Task: estimate the r2SCAN+rVV10 on r2SCAN geometries result for the recoil ejection of OH from the surface of Si$_{0.5}$Ge$_{0.5}$(100)-2×1:H (one per dimer atom) + O (19.6 per nm²) (COM kick to OH along the outward normal, 1 O-Si bond to slab, group's O at depth 1.43 Å from topmost atom, A$_{cell}$ = 1.22 nm², T = 0 K) (remark: not checked against measurements).
Answer: frozen-atom removal energy (to take neutral OH far away with every atom frozen) 5.94 eV

Q: What does RPBE on r2SCAN geometries give for the recoil ejection of N from the surface of initially clean Cu(110) with 8.4 N atoms added per nm² (0.72 nm² slab at 0 K, outermost N launched along the outward normal, 4 bonds to substrate Cu) (remark: the same calculation in r2SCAN missed its lab check on differences between elements' cohesive energies)?
A: The frozen-atom removal energy (to take neutral N far away with every atom frozen) is 4.90 eV.

Q: What does r2SCAN+rVV10 on r2SCAN geometries give for the recoil ejection of MgF from the surface of initially bare MgO(100), with O replaced by 2 F at 2.8 per nm² (kick along the outward normal to the group MgF as a whole with ligands that it shared with its neighbours, which has 3 Mg-F and 1 F-Mg bonds to the surface and whose Mg is outermost, 1.41 nm² cell at 0 K) (remark: not checked against measurements)?
A: The frozen-atom removal energy (to take neutral MgF far away with every atom frozen) is 11.14 eV.

Task: estimate the RPBE on r2SCAN geometries result for the recoil ejection of N from the surface of β-Si3N4(0001) with 6.0 Cl and 6.0 NH per nm² (kick along the outward normal to the N atom, which has 3 N-Si bonds to the surface and lies 1.73 Å below the highest atom, 1.50 nm² cell at 0 K) (remark: not checked against measurements).
Answer: frozen-atom removal energy (to take neutral N far away with every atom frozen) 10.20 eV

Task: estimate the HSE06 on r2SCAN geometries result for the recoil ejection of HfF3 from the surface of rearranged form of fluorinated monoclinic HfO2(-111), with F, then modified (O replaced by 2 F: 0.8 per nm²) (T = 0 K, supercell area 1.31 nm², outward normal recoil of the whole HfF$_3$ species, with its Hf atom 1.07 Å deeper than the topmost atom and 3 Hf–F bonds to the surface) (remark: not checked against measurements).
Answer: frozen-atom removal energy (to take neutral HfF3 far away with every atom frozen) 9.51 eV

Q: What does r²SCAN give for the recoil ejection of H from the surface of surface formed when 3.4 H atoms per nm² are added to clean Si(100) with p(2×2) dimer buckling (1.18 nm² slab at 0 K, outermost H launched along the outward normal, 1 bond to substrate Si) (remark: this method missed its lab check on differences between elements' cohesive energies)?
A: The frozen-atom removal energy (to take neutral H far away with every atom frozen) is 3.50 eV.

Q: What does r²SCAN give for the recoil ejection of TiO2 from the surface of initially clean TiN(100) with 2.8/nm² of its N exchanged for O (outward kick normal to the surface on all of TiO$_2$ including shared ligands, 3 Ti-N and 8 O-Ti bonds to the surface, Ti 0.22 Å below the highest atom, A = 0.71 nm², T = 0 K) (remark: not checked against measurements)?
A: The frozen-atom removal energy (to take neutral TiO2 far away with every atom frozen) is 16.36 eV.

Q: What does r²SCAN give for the recoil ejection of AlCl2 from the surface of initially bare Al(111), then modified (added Cl: 7.3 per nm²) (kick along the outward normal to the group AlCl2 as a whole, which has 2 Al-Cl bonds to the surface and whose Al lies 2.07 Å below the highest atom, 0.83 nm² cell at 0 K) (remark: this method missed its lab check on differences between elements' cohesive energies)?
A: The frozen-atom removal energy (to take neutral AlCl2 far away with every atom frozen) is 4.18 eV.

Task: estimate the r²SCAN result for the recoil ejection of AlF from the surface of fluorinated α-Al$_2$O$_3$(0001) (5.1 terminal + 5.1 bridging F nm⁻²) (outward kick normal to the surface on all of AlF including shared ligands, 5 Al-O and 2 F-Al bonds to the surface, Al 3.24 Å below the highest atom, A = 1.37 nm², T = 0 K) (remark: not checked against measurements).
Answer: frozen-atom removal energy (to take neutral AlF far away with every atom frozen) 14.45 eV

Q: What does HSE06 on r2SCAN geometries give for the recoil ejection of Si(CH3) from the surface of amorphous SiO2 with 4.1 Si-CH3 per nm² (kick along the outward normal to the group Si(CH3) as a whole, which has 3 Si-O bonds to the surface and whose Si lies 2.25 Å below the highest atom, 1.45 nm² cell at 0 K) (remark: not checked against measurements; a learned potential made the glass)?
A: The frozen-atom removal energy (to take neutral Si(CH3) far away with every atom frozen) is 15.26 eV.

Q: What does RPBE on r2SCAN geometries give for the recoil ejection of ZrF from the surface of fluorine-modified monoclinic ZrO$_2$(-111) (formerly bare, O substituted by 2 F, 0.8 per nm²) (ZrF (bridging ligands included) kicked normal to and out of the surface, 5 Zr-O, 1 Zr-F and 1 F-Zr bonds to the surface, Zr lying 1.15 Å below the top atom, 1.33 nm² lateral cell, 0 K) (remark: not checked against measurements)?
A: The frozen-atom removal energy (to take neutral ZrF far away with every atom frozen) is 18.62 eV.

Task: estimate the r²SCAN result for the recoil ejection of Zn from the surface of (10-10) surface of wurtzite ZnO, originally clean, then Cl-substituted (O replaced by 2 Cl, 1.5 per nm²) (θ = 0° kick along the outward normal to Zn, anchored by 2 Zn-O and 2 Zn-Cl bonds, 2.85 Å below the highest atom, 1.34 nm² cell, 0 K) (remark: not checked against measurements).
Answer: frozen-atom removal energy (to take neutral Zn far away with every atom frozen) 7.13 eV